Computed values

With r²SCAN with spin–orbit coupling, we obtain for AgIn5Te8 (space group P-42m) (remark: The undoped crystal's own electrons and holes change the coefficient by 10 μV/K or more up to 10¹⁸ per cm³ at 600 K and up to 10¹⁹ at 900 K, and the second set's often at heavier doping and lower temperature too. Those values, of which some even have their sign reversed, hang on the gap, and on giving electrons and holes the same relaxation time. r2SCAN usually makes a gap too narrow. HSE06 gives these bands a gap of 0.90 eV) an intrinsic a-axis conductivity per unit relaxation time (σ_a/τ) at T = 300 K of 1e-05 ×10¹⁸ per Ω m s, an intrinsic a-axis conductivity per unit relaxation time (σ_a/τ) at T = 600 K of 0.012 ×10¹⁸ per Ω m s, an intrinsic a-axis conductivity per unit relaxation time (σ_a/τ) at T = 900 K of 0.18 ×10¹⁸ per Ω m s, an intrinsic c-axis conductivity per unit relaxation time (σ_c/τ) at T = 300 K of 6.7e-06 ×10¹⁸ per Ω m s, an intrinsic c-axis conductivity per unit relaxation time (σ_c/τ) at T = 600 K of 0.0081 ×10¹⁸ per Ω m s and an intrinsic c-axis conductivity per unit relaxation time (σ_c/τ) at T = 900 K of 0.12 ×10¹⁸ per Ω m s.

Calculations on the silver zinc gallium selenide AgZnGaSe3 (space group Cm, no. 8) with r²SCAN+rVV10 and r²SCAN yield an elastic tensor component C44 of 24.4 GPa, an elastic tensor component C55 of 22.7 GPa, an elastic tensor component C66 of 15.1 GPa, an elastic tensor component C15 of -2.1 GPa, an elastic tensor component C25 of -6.6 GPa and an elastic tensor component C35 of 7.5 GPa.

Calculations on Bi2O2(SO4) (space group C2/c, no. 15) with r²SCAN yield a frequency-pressure slope of the highest phonon mode of 6.4 cm-1/GPa, a Grüneisen constant of the highest-frequency vibration of 0.52 and a modulus of volume elasticity of 91 GPa.

With r²SCAN with spin–orbit coupling, we obtain for the silver zinc oxide Ag2ZnO4 (space group I41/a, no. 88) (remark: The undoped crystal's own electrons and holes change the coefficient by 10 μV/K or more up to 10¹⁹ per cm³ at 900 K, and the second set's often at heavier doping and lower temperature too. Those values, of which some even have their sign reversed, hang on the gap, and on giving electrons and holes the same relaxation time. r2SCAN usually makes a gap too narrow. HSE06 gives these bands a gap of 2.18 eV) an intrinsic carrier concentration at 600 K of 5.7e+16 per cm³ and an intrinsic carrier concentration at 900 K of 3e+18 per cm³.

With r²SCAN, we obtain for the magnesium tin oxide Mg2Sn3O8 (space group P63mc, no. 186) a highest infrared-active longitudinal optical mode frequency of 683 cm⁻¹.

Calculations on Ba2AuSb (space group Fm-3m) with HSE06 with spin–orbit coupling yield an intrinsic conductivity normalised by the relaxation time τ at 600 K of 0.0037 ×10¹⁸ per Ω m s and an intrinsic conductivity normalised by the relaxation time τ at 900 K of 0.12 ×10¹⁸ per Ω m s.

With r²SCAN, we obtain for SmAlO3 (samarium aluminate) (space group Pnma, no. 62) an average Sm vibrational frequency ω_av of 139 cm⁻¹, an average Al vibrational frequency ω_av of 436 cm⁻¹ and an average O vibrational frequency ω_av of 462 cm⁻¹.

With r²SCAN+rVV10, we obtain for Sr(PF6)2 (strontium hexafluorophosphate) (space group P-4m2, no. 115) an ω_max of 970 cm⁻¹ and a highest zone-centre LO frequency of 970 cm⁻¹.